[HSE06 ΔSCF on r²SCAN geometries] amorphous InGaZnO4, Ga atom (neighbours O at 1.88, 1.89, 2.08 and 2.22 Å; H at 1.54 Å; nearest metal Zn at 2.90 Å; 1.54 Å from the defect) at interstitial H (charge -1; as H on metal; nearest metals Ga at 1.5 Å, Zn at 2.3 Å, Ga at 2.5 Å, Ga at 2.9 Å and Zn at 3.0 Å) (remark: not checked against measurements; a learned potential made the glass; the structure isn't a minimum in HSE06; usually not the lowest form at this charge; without the cell's charged background, about 0.2 eV higher per unit of positive charge): ΔBE(Ga 2p) relative to the Ga mean in the defect-free film = -0.23 eV
[TASK] V_O defect in the interface region of a-Al₂O₃ on a-In₃GaZn₂O₈, d_int = 0.4 Å (in a-Al₂O₃, from interface #2) (remark: one site in one model; a metastable level in HSE06; includes a wider rearrangement of the stack; the same calculation in HSE06 missed its lab check): (+1/0) charge transition level above the VBM of amorphous In₃GaZn₂O₈ = 1.45 eV
[PBEsol on rescaled r²SCAN geometries] an extra H atom in amorphous Ir45Ta55, in one cell, at the highest saddle of the easiest endless path, with nearby atoms Ir 1.68, Ta 1.88, Ta 1.91 Å away, without zero-point energy (remark: the same calculation in r2SCAN missed its lab check on diffusion barriers; for H in metallic glasses such barriers are mostly above the measured ones; a learned potential made the glass): activation energy Qp for permeation from gaseous H₂ on a per-atom basis = 0.38 eV, activation energy for diffusion = 1.04 eV
[r²SCAN+rVV10] single Cu adatom on a (1×1) Co bilayer on Cu(100) (remark: this method missed its lab check on metal adatoms; the added element's arrangement is assumed): adatom adsorption energy, E_ads = E(slab+atom) − E(slab) − E(atom) = -3.431 eV
[transition-state theory on rev-vdW-DF2//r²SCAN+rVV10] amorphous Si₃N₄ film surface with NH₂ and NH site densities of 4.3 and 4.3 nm⁻², respectively, reaction C2F3O2* + H2O → CF3COOH + OH* at a full inhibitor layer of CF3COOH (bound by CF3COOH + NH2* → C2O2F3* + NH3; 3.4 per nm²), A = 1.16 nm², P = 10 Pa (remark: r2SCAN+rVV10 missed its lab check on layers' densities and losses; a higher saddle may lie on the way; its edge-sharing tetrahedra may be unusually reactive; one patch of a glass that a learned potential made; the slab has a lower form): kB T² d ln k/dT for the reaction from the adsorbed state at 250 °C = 0.65 eV, log10 of the rate constant from the adsorbed state in s⁻¹ at 250 °C = 4.5, log kb (base 10, backward reaction, s⁻¹) at 250 °C = 2.8, log10 of the fraction of impinging molecules that react at 250 °C = -6.3
[transition-state theory on CCSD(T)//PBE0-D3(BJ)] gas-phase reaction Si3H8 + HF → SiH(SiH3)2F + H2 (remark: not checked against measurements; the barrier from the reactants' complex may be much higher): log10 of the rate per molecule in s⁻¹ at a co-reactant partial pressure of 100 Pa and 200 °C = -12.9, log10 of the rate per molecule in s⁻¹ at a co-reactant partial pressure of 100 Pa and 300 °C = -10.1, log10 of the rate per molecule in s⁻¹ at a co-reactant partial pressure of 100 Pa and 400 °C = -8.2
[transition-state theory on optB88-vdW//r²SCAN+rVV10] bare C54-phase TiSi₂(001), reaction Ru(acac)2(CO)2 → Ru(acac)(CO)2* + acac* (with further changes of bonds; Ru(acac)2(CO)2 = bis(acetylacetonato)dicarbonylruthenium), A = 1.57 nm², P = 10 Pa (remark: r2SCAN+rVV10 missed its lab check on sticking probabilities; a higher saddle may lie on the way; a lower, reacted state exists; crowded by its periodic images; its electronic state is in doubt; other bonds change too; the slab has a lower form): log kb (base 10, backward reaction, s⁻¹) at 250 °C = 4.5
[PBE0-D3(BJ) on r²SCAN+rVV10 geometries] a-SiCN:H with 21 at.% H (modeled as Si₄₆N₃₂C₂₆H₂₈), reaction Si-N + HF → Si-F + H-N of one molecule with one Si-N bond, single bond of length 1.81 Å chosen for a low saddle-point energy, nearest neighbours 2 N and 2 C for the attacked Si and 3 Si for the leaving N, angles to the bond at the latter 95° and 130° (remark: the same calculation in r2SCAN+rVV10 missed its lab check on reaction energies; the glass is a bond-switching model; this glass's gap and easiest reactions may be those of defects): reaction energy relative to the gas-phase molecule and the pristine glass (negative = exothermic) = -1.18 eV